Simulation summary

Mo3Te4 [R-3], (01-12) surface, ending in Te over half a plane of Te and Mo by r2SCAN => surface energy per unit area 0.37 J/m^2
wurtzite indium(III) phosphide, (11-20)-oriented surface, outermost layer InP, subsurface InP by r2SCAN+rVV10 => surface energy per unit area 0.77 J/m^2; vs expt.: InP (F-43m): surface energy = 0.86 J/m² (single crystal, (110) face, indentation bend fracture)
Ba3TiS5 [I4/mcm], (1 1 0)-oriented surface, outermost layer half a plane of Ba2S2, subsurface Ba by r2SCAN+rVV10 => surface energy per unit area 0.78 J/m^2
chalcopyrite silver aluminium selenide [I-42d], (1 1 0)-oriented surface, outermost layer Se, subsurface AgAl by r2SCAN => surface energy per unit area 0.42 J/m^2
B19 TiPt [Pmma], (0 0 1)-oriented surface, outermost layer Pt, subsurface Ti by r2SCAN => surface energy per unit area 1.89 J/m^2
ScRuPdGa [F-43m], (1 1 0)-oriented surface, outermost layer ScRuPdGa, subsurface ScRuPdGa by r2SCAN => surface energy per unit area 1.70 J/m^2
ScAuGe [P6_3mc], (10-10)-oriented surface, outermost layer half a plane of Sc, subsurface AuGe by r2SCAN => surface energy per unit area 1.50 J/m^2
calcium metagermanate wollastonite [P-1], (0 1 -1)-oriented surface, outermost layer O, subsurface O and O by r2SCAN => surface energy per unit area 1.01 J/m^2
β-indium monoselenide [P6_3/mmc], (0001)-oriented surface, outermost layer Se, subsurface In by r2SCAN+rVV10 => surface energy per unit area 0.13 J/m^2
Zn2BeO3 [Imm2], (1 0 0)-oriented surface, outermost layer Zn2BeO3, subsurface Zn2BeO3 by r2SCAN => surface energy per unit area 1.04 J/m^2
Sr3AlHO4 [I4/mcm], (1 0 0)-oriented surface, outermost layer Sr, subsurface 2 O by r2SCAN => surface energy per unit area 1.06 J/m^2
C8H2Mn2O6 [R-3], (02-21)-oriented surface, outermost layer half a plane of O, subsurface O, half a plane of O, C, H, Mn, HO, Mn, HC, O, C, C2O2, 2 C, MnC, C, O, CO, 2 C, 2 C, CO, O, C, MnC, 2 C, C2O2, C, O, HC, Mn, HO, Mn, H, C, 2 O, O, O, 2 O and C by r2SCAN+rVV10 => surface energy per unit area 0.29 J/m^2
Ta7Nb2 [P-3m1], (10-10)-oriented surface, outermost layer Ta2Nb, subsurface 3 Ta by r2SCAN => surface energy per unit area 2.80 J/m^2
Ca3AlP3 [Pnma], (1 0 1)-oriented surface, outermost layer Ca (out of CaP), subsurface P (out of CaP) and Ca by r2SCAN => surface energy per unit area 0.78 J/m^2
scandium vanadate [Cmcm], (0 1 0)-oriented surface, outermost layer half a plane of Sc, subsurface 2 O by r2SCAN => surface energy per unit area 0.80 J/m^2
Mg2Ag2In [C2/c], (0 0 1)-oriented surface, outermost layer Ag, subsurface Mg by r2SCAN => surface energy per unit area 0.90 J/m^2
Ni3Pt [Pmmm], (110) surface, ending in Ni3Pt over Ni3Pt by r2SCAN => surface energy per unit area 1.83 J/m^2
tungsten semicarbide [Pnnm], (0 1 0)-oriented surface, outermost layer W, subsurface C by r2SCAN => surface energy per unit area 3.38 J/m^2
double perovskite Ba2MgTeO6, (1 1 1)-oriented surface, outermost layer half a plane of Mg, subsurface BaO3 by r2SCAN => surface energy per unit area 1.20 J/m^2
Y4Si2O7S3 [I4_1/amd], (1 0 1)-oriented surface, outermost layer half a plane of S, subsurface Si by r2SCAN => surface energy per unit area 0.96 J/m^2
Mg(BF4)F [C2/c], (1 0 0)-oriented surface, outermost layer F, subsurface MgBF3 by r2SCAN => surface energy per unit area 0.33 J/m^2
yttrium oxytungstate [P2/c], (0 1 3)-oriented surface, outermost layer half a plane of O, subsurface O by r2SCAN => surface energy per unit area 0.95 J/m^2
TiNi2Cu [Pmmn], (0 0 1)-oriented surface, outermost layer Ti, subsurface Cu by r2SCAN => surface energy per unit area 2.20 J/m^2
BaMnBiF [P4/nmm], (1 0 3)-oriented surface, outermost layer Ba, subsurface MnBiF by r2SCAN+rVV10 => surface energy per unit area 0.74 J/m^2